Within r2SCAN meta-GGA, ScCoRu (Imma) is found to have a mass per unit volume of 7.54 g/cm³, an energy relative to competing phases of 31 meV atom⁻¹, an atomisation energy per atom of 5.36 eV/atom and a total density of states (TDOS) at EF of 0.49 per eV per atom.
Within Boltzmann equation in r²SCAN+U, with Ba's mass set to 40, BaMn2P2O8 (R-3) (temperature: 300, mass of: Ba, mass: 40.0) (remark: without scattering by spins) is found to have a directionally averaged κL at room temperature from the r2SCAN+U phonon BTE with one element's mass altered of 2.98 W/m-K, a phonon thermal conductivity κph in the best heat-conducting direction at room temperature with the mass of one atomic species altered (Boltzmann transport, r2SCAN with a Hubbard U correction) of 3.60 W/m-K, a smallest principal value of the lattice thermal conductivity tensor at room temperature from the Boltzmann transport equation with r²SCAN+U and a modified mass for one element of 1.73 W/m-K, a max/min anisotropy of κ_lat at room temperature from the r2SCAN+U phonon BTE with mass substitution on one element of 2.08, a directionally averaged lattice thermal conductivity of the isotopically pure crystal at room temperature from the Boltzmann transport equation using r²SCAN+U, with an altered atomic mass for one element of 2.98 W/m-K and an a-axis lattice thermal conductivity at room temperature (BTE, r2SCAN+U, atomic mass of one element modified) of 3.60 W/m-K.